First-principles data

Cu2CdGeSe2S2 (space group C2) | r2SCAN+rVV10 | magnetization M 0.00 μB/atom
(102) tetragonal B$_4$AsP$_3$ surface (space group #121) | r2SCAN | E$_{vac}$ − E$_{VBM}$ 5.65 eV
orthorhombic Pt$_3$PbSb$_2$ (space group #63) | r2SCAN | magnetization M 0.00 μB/atom
PbCd7Cl12F6 (space group P312), (0001) surface | r2SCAN+rVV10 | ionization energy (IE) calculated with a semilocal XC functional 8.37 eV | CBM depth below vacuum (semi-local functional) 6.08 eV
Co2Si5 (space group P-3m1) | r2SCAN | magnetization M 0.00 μB/atom
(100) tetragonal MnGa$_4$Al surface (space group #140) | r2SCAN | E$_{vac}$ − E$_F$ 4.00 eV
hexagonal Ti$_2$TaCN$_2$ (space group #194) | r2SCAN | bulk elastic modulus 305 GPa
YMn2Si2 (space group I4/mmm) | r2SCAN | formation enthalpy -0.63 eV/atom
Hf4Zr2Sn3N4 (space group P3m1), (0001) surface | RPBE | RPBE adsorption energy of H 0.23 eV
Mo4AgB4Sb (space group I-42m) | PBEsol | calculated density 8.62 g/cm3 | formation energy with respect to competing phases 75 meV/atom | electronic density of states at the Fermi level N(E$_F$) 0.39 per eV per atom
orthorhombic HfZnGa$_5$P$_7$ (space group #21) | r2SCAN | calculated density 4.57 g/cm3 | crystal binding energy relative to isolated atoms 3.78 eV/atom
trigonal PbSn$_3$O$_8$ (space group #164) | r2SCAN+rVV10 | magnetization M 0.00 μB/atom
monoclinic Au$_7$In$_8$SbSe$_{16}$ (space group #6) | HSEsol | magnetization M 0.00 μB/atom
tetragonal SrAg$_2$O$_2$ (space group #92) | r2SCAN | calculated E$_g$ 1.75 eV
orthorhombic LuB (space group #63) | r2SCAN | shear modulus G 64 GPa | Young's modulus E 151 GPa
rhombohedral Zr$_6$CN$_3$ (space group #146) | r2SCAN | calculated density 6.79 g/cm3 | formation energy with respect to competing phases 86 meV/atom | crystal binding energy relative to isolated atoms 6.97 eV/atom | electronic density of states at the Fermi level N(E$_F$) 0.61 per eV per atom
orthorhombic CoB$_2$ (space group #62) | r2SCAN | formation enthalpy 0.07 eV/atom
monoclinic Hf$_{10}$AuC$_8$S$_3$ (space group #12) | r2SCAN | atomic volume 14.8 Å³/atom
(0001) hexagonal Os$_3$Ir$_2$B surface (space group #187) | r2SCAN | surface energy per unit area 2.54 J m-2
Ni15Zn12Al2As2 (space group R-3m), (0001) surface, slab: large | r2SCAN | energy of hydrogen adsorption with the regularized-restored SCAN (r²SCAN) functional 0.26 eV | ΔE$_{ads}$(CO) at the r²SCAN level -0.75 eV | ΔE(H*) − ΔE(CO*) computed with r2SCAN 1.00 eV
monoclinic Na$_3$PtO$_4$ (space group #13) | r2SCAN | magnetization M 0.00 μB/atom
(11-21) hexagonal Na$_3$IrAu$_2$Sn$_3$ surface (space group #189) | r2SCAN | surface energy per unit area 0.65 J m-2
hexagonal Ga$_3$Ti$_8$N$_6$ (space group #187) | r2SCAN | formation enthalpy -1.55 eV/atom
rhombohedral Mg$_3$In$_2$Cl$_8$ (space group #166) | a learned potential, on slabs that it relaxed and DFT didn't | Wulff-averaged surface energy from slabs optimized by a machine learning interatomic potential without DFT relaxation 0.16 J m-2 | Wulff area fraction of the main facet family from slabs relaxed with a machine-learning potential but not with DFT 53 % | Wulff shape flatness (MLIP-relaxed slabs, no DFT relaxation) 2.54 | equilibrium morphology elongation (slabs optimised with an ML potential, not with DFT) 1 | Wulff shape sphericity (MLIP-relaxed slabs, no DFT relaxation) 0.79
monoclinic Ca$_7$Ga$_{16}$SiSe$_{16}$S$_{16}$ (space group #3) | r2SCANh | atomic volume 23.9 Å³/atom
rhombohedral Cs$_6$ZnSb$_2$Te (space group #166) | HSE06 | calculated minimum direct energy gap 1.88 eV | calculated electronic band gap E$_g$ with SOC included 1.58 eV
Ca3MgCdO5 (space group P1) | r2SCAN | shear modulus G 78 GPa | Young's modulus E 195 GPa
Mo2OsIrN (space group Pmma) | r2SCAN | formation enthalpy -0.35 eV/atom
orthorhombic YIrAl$_2$ (space group #63), compare: mixture | LDA against the same mixture relaxed again | LDA energy relative to the mixture of competing phases 54 meV/atom
hexagonal Nd$_2$Si$_3$O$_9$ (space group #193) | a search for surface states (r2SCAN) (remark: 4f levels left out) | calculated energy range of the band gap covered by surface states 1.01 eV | calculated in-gap extent of occupied surface states above the bulk VBM 0.92 eV | calculated band gap narrowing due to unoccupied surface states 0.09 eV
Li2ScO2F (space group Pmmn) | r2SCAN | atomic volume 9.6 Å³/atom
Ba2CuP2 (space group C2/m), (100) surface | r2SCAN+rVV10 | E$_{vac}$ − E$_F$ 3.44 eV